[LDA + Kubo-Greenwood on PBEsol geometries] molybdenum in Im-3m, randomly distributed Ru_Mo substitutional defects, concentration of 6.0 per 100 host sites, no thermal vibrations, isotropic average: residual resistivity = 13.9 μΩ cm, residual resistivity per defect concentration = 2.3 μΩ cm per % of sites
[LDA + Kubo-Greenwood on PBEsol geometries] titanium disilicide in Fddd, randomly distributed Ni_Ti substitutional defects, 36% of Ti sites, equivalent to 11.9 per 100 total lattice sites, no thermal vibrations, isotropic average: residual resistivity = 181 μΩ cm, residual resistivity per defect concentration = 15 μΩ cm per % of sites
[r²SCAN + Kubo-Greenwood on PBEsol geometries] scandium trialuminide in Pm-3m, randomly distributed Zn_Al substitutional defects, 16% of Al sites, equivalent to 12.0 per 100 total lattice sites, no thermal vibrations, isotropic average: residual resistivity = 12.4 μΩ cm, residual resistivity per defect concentration = 1.0 μΩ cm per % of sites